First-principles data

At the DFT (LDA) level, a (0001) slab of BaSn3 (about 8 Å thick, with lead in place of the outermost tin) (remark: doubtful) shows an E_vac − EF of 3.52 eV.